First-principles data

- Pt(MeCp)Me3 adsorbed on β-Si3N4(0001) with 6.0 NH2 and 6.0 NH per nm², coverage 0.67 per nm², intact: r2SCAN+rVV10 (remark: not checked against measurements) adsorption energy (negative if bound) -0.63 eV
- hydroxylated wurtzite ZnO(10-10) with 3.0 terminal OH, 3.0 bridging OH and 3.0 H2O per nm², with ZnCl2 adsorbed, non-dissociative adsorption, θ = 0.75 nm⁻²: ωB97M-V//r2SCAN+rVV10 (remark: not checked against measurements; a bond of the surface opens) adsorption energy (negative if bound) -2.15 eV
- SiCl4 adsorbed on hydroxylated tetragonal SrTiO3(001), SrO-terminated, with 3.3 OH bridging two Sr and 3.3 lattice OH per nm², non-dissociative adsorption, θ = 0.83 nm⁻²: ωB97M-V//r2SCAN+rVV10 (remark: not checked against measurements; the real surface's reconstruction is left out; the surface is metastable, as it has a lower form; at best metastable, as a reacted form is lower in r2SCAN+rVV10; a bond of the surface opens) adsorption energy (negative if bound) -3.02 eV
- SiH2(NHtBu)2 adsorbed on Ru(0001), with a full layer of H in fcc hollows, non-dissociative adsorption, θ = 0.63 nm⁻²: vdW-DF2 (remark: not checked against measurements; at best metastable, as a reacted form is lower in r2SCAN+rVV10) adsorption energy (negative if bound) 0.40 eV
- ZrCp(NMe2)3 adsorbed on bare Si(100), with buckled dimers (p(2×2)), non-dissociative adsorption, θ = 0.85 nm⁻²: HSE06-D3//r2SCAN+rVV10 (remark: the same calculation in r2SCAN+rVV10 missed its lab check; partly dissociated, with a bond stretched by over 18%) adsorption energy (negative if bound) -3.79 eV
- SiHMe3 adsorbed on hydroxylated α-Al2O3(0001), with 15.3 bridging OH per nm², non-dissociative adsorption, θ = 0.73 nm⁻²: HSE06-D3//r2SCAN+rVV10 (remark: not checked against measurements) adsorption energy (negative if bound) -0.52 eV
- HBr on the TiN(111) surface with a full monolayer of O substituting for the next N layer, non-dissociative adsorption, θ = 1.08 nm⁻²: r2SCAN+rVV10 (remark: not checked against measurements; an idealized termination) adsorption energy (negative if bound) -0.20 eV
- TiI4 adsorbed on hydroxylated monoclinic ZrO2(-111), with 4.5 bridging OH per nm², coverage 0.75 per nm², intact: ωB97M-V//r2SCAN+rVV10 (remark: not checked against measurements; a bond of the surface opens) adsorption energy (negative if bound) -3.00 eV